Simulation summary

Y3Sb2Te in I4/mmm was studied in DFT-r2SCAN, where its elastic shear modulus equals 40 GPa and its Young's modulus equals 99 GPa.

Ag7Au2 in P-31m was studied in DFT-r2SCAN, where its elastic shear modulus equals 29 GPa and its Young's modulus equals 81 GPa.

Within r2SCAN+rVV10, Sr2Zn(OH)6 (strontium hexahydroxozincate) in P2_1/c is found to have an elastic shear modulus of 35 GPa and a Young's modulus of 89 GPa.

Within r2SCAN+rVV10, SrPdTeO6 in P-31c is found to have an elastic shear modulus of 49 GPa and a Young's modulus of 128 GPa.

Within DFT-r2SCAN, TmNiSi2 in Cmcm is found to have an elastic shear modulus of 72 GPa and a Young's modulus of 184 GPa.

SiS (silicon(II) sulfide) in Pnma was studied in DFT-r2SCAN, where its elastic shear modulus equals 26 GPa and its Young's modulus equals 59 GPa.

Within DFT-r2SCAN, Pt7In in Fm-3m is found to have an elastic shear modulus of 56 GPa and a Young's modulus of 156 GPa.

Within DFT-r2SCAN, BiScSe in Pnma is found to have an elastic shear modulus of 20 GPa and a Young's modulus of 51 GPa.